{"formula": "FeIn2Se4", "sg": "I-42m", "case": "(101) surface, d_slab = 15.4 Å", "xc": "r²SCAN+rVV10", "electron affinity (EA) [eV]": 5.10}
{"formula": "PtIn2", "sg": "Fm-3m", "case": "Cd substituting for In, 1 in 16", "xc": "HSE06", "DOS within ~0.4 eV of EF [states/eV per atom]": 0.356}
{"formula": "TiFePt2", "sg": "I4/mmm", "case": "(100) surface, 7.7 Å film", "xc": "LDA", "remark": "doubtful", "DOS within ~0.2 eV of EF [states/eV per atom]": 1.089, "DOS spin polarization near EF [%]": -48.86, "max. atomic spin moment ms [Bohr magnetons]": 2.915}
{"formula": "Sc3RhCo2", "sg": "P4/mmm", "case": "(110) surface, 8.8 Å film", "xc": "HSE06", "remark": "doubtful: it includes the strain energy of another functional's geometry", "surface energy σ [J m-2]": 1.77}
{"formula": "orthorhombic inverse perovskite Sr3SiO", "case": "point defect As_Si, 1 out of 8", "xc": "PET-OMat-S (machine-learned potential)", "substitution energy E_sub [eV]": -1.48}
{"formula": "Co8BC3", "sg": "C2/m", "xc": "MACE-MPA-0 (machine-learned potential)", "remark": "doubtful: the cell and its end members may not have kept one structure", "E_mix (ref. Co2C and Co2B, both Pnnm) [meV atom⁻¹]": 2.760}
{"formula": "CoRu2PtNi3", "sg": "Imm2", "xc": "r2SCAN", "magnetic moment per atom [Bohr magnetons per atom]": 0.77}
{"formula": "Sr8RuIrO12", "sg": "R-3", "xc": "SevenNet-l3i5 (machine-learned potential)", "formation energy from the elements [eV per atom]": -2.29}
{"formula": "MgSn4Te5", "sg": "C2/m", "case": "neutral point defect V_Sn (site 1 of 2), 30-site supercell", "xc": "B3PW91", "computed largest Eg near the Fermi energy [eV]": 0.595}
{"formula": "Sr3Au9Ag2", "sg": "C2/m", "case": "point defect Ni_Au (8-fold site), 1 out of 18", "xc": "r2SCAN", "substitution energy E_sub [eV]": 0.84}
{"formula": "Rh2In2Sn", "sg": "P4/mbm", "case": "(100) surface, d_slab = 3.5 Å", "xc": "HISS+SOC", "computed band gap [eV]": 0.00}
{"formula": "HfB2", "case": "(10-11) thin film, approx. thickness 15 Å, V instead of the outermost Hf", "xc": "PBEsol", "electron work function [eV]": 4.89}
{"formula": "PdCu", "sg": "R-3m", "case": "neutral point defect V_Pd, 32-site supercell", "xc": "r2SCAN", "average outward relaxation of the first-neighbor shell around the defect [Å]": -0.050, "largest atomic shift in the host crystal [Å]": 0.054}
{"formula": "Hf2CSe MAX phase", "case": "(11-20) surface, d_slab = 6.8 Å", "xc": "PBEsol", "DOS within ~0.2 eV of EF [states/eV per atom]": 0.625}
{"formula": "CsRbPdH4", "sg": "I-4m2", "xc": "HISS", "average volume per atom [A^3/atom]": 23.3}
{"formula": "In7Te10", "sg": "R32", "case": "point defect Ge_In (site 3 of 3), 1 out of 14", "xc": "PBE0-1/3", "remark": "doubtful", "computed largest Eg near the Fermi energy [eV]": 1.503, "computed energy of the lowest unoccupied state relative to the highest occupied state [eV]": 1.503}
{"formula": "LaVO4", "sg": "I41/a", "case": "(001) surface, d_slab = 8.9 Å", "xc": "r2SCAN", "surface energy σ [J m-2]": 0.73}
{"formula": "CoPt", "sg": "P4/nmm", "case": "(101) surface, d_slab = 10.0 Å", "experimental value": "bulk CoPt (P4/mmm): band gap 0 eV (metallic, no gap)", "xc": "HSE12s", "computed band gap [eV]": 0.00}
{"formula": "trirutile-type NiTa2O6", "case": "(001) surface, d_slab = 4.5 Å", "xc": "HSE06", "surface energy σ [J m-2]": 2.86}
{"formula": "RbNbI6", "sg": "R-3", "xc": "sX-LDA", "computed band gap [eV]": 0.97}
{"formula": "In2GaPSb2", "sg": "P3m1", "case": "neutral point defect Ga_P, 24-atom simulation cell, with respect to the elemental phases", "xc": "HSE06", "remark": "doubtful: it includes the strain energy of another functional's geometry", "energy of formation [eV]": 1.85}
{"formula": "La2AlSi2", "sg": "P4/mbm", "case": "neutral point defect V_La, 30-atom simulation cell, with respect to the elemental phases", "xc": "PBEsol", "energy of formation [eV]": 3.51}
{"formula": "NbGa", "sg": "I41/amd", "xc": "PBEsol", "remark": "without LO-TO splitting", "highest-frequency Γ mode without LO–TO splitting [1/cm]": 303}
{"formula": "TiRh2Sn", "sg": "I4/mmm", "case": "point defect W_Ti, 1 out of 8", "xc": "r2SCAN", "substitution energy E_sub [eV]": 2.88}
{"formula": "PbGe3Se6", "sg": "Pm", "xc": "HSE06", "computed band gap [eV]": 0.00}
{"formula": "IrRhZnGa", "sg": "F-43m", "case": "(110) surface, d_slab = 8.5 Å", "xc": "r²SCAN+SOC", "electron work function [eV]": 4.85}
{"formula": "KAgRuCl6", "sg": "P312", "case": "neutral point defect Ag_i, 27-site supercell", "xc": "HSE06", "computed energy of the lowest unoccupied state relative to the highest occupied state [eV]": 0.332, "total spin magnetic moment of the cell [Bohr magnetons]": 5, "max. atomic spin moment ms [Bohr magnetons]": 1.401}
{"formula": "Ti3Ir4In", "sg": "P4/mmm", "case": "point defect Hg_In, 1 out of 4", "xc": "MS1", "remark": "doubtful: it includes the strain energy of another functional's geometry", "substitution energy E_sub [eV]": 0.88}
{"formula": "Ba4Mg4Ag4AlGa3", "sg": "R3m", "xc": "PET-OMAD-S (machine-learned potential)", "Voigt–Reuss–Hill shear modulus [GPa]": 14.15, "modulus of elasticity (Hill average) [GPa]": 37.13, "stiffness matrix element C11 [GPa]": 73.46, "stiffness matrix element C12 [GPa]": 28.62, "stiffness matrix element C13 [GPa]": 15.25, "stiffness matrix element C33 [GPa]": 44.46}
{"formula": "BaNb4O6", "sg": "P4/mmm", "case": "point defect Sr_Ba, 1 out of 4", "xc": "r2SCAN", "substitution energy E_sub [eV]": 0.29}
{"formula": "TaSn3Te6Se2", "sg": "Pm", "xc": "rev-vdW-DF2", "formation energy from the elements [eV per atom]": -0.21}
{"formula": "PdFeOTe", "sg": "P4/nmm", "xc": "PBEsol", "wavenumber of the lowest-lying optical phonon at the Brillouin zone centre (negative if imaginary) [1/cm]": 34.94}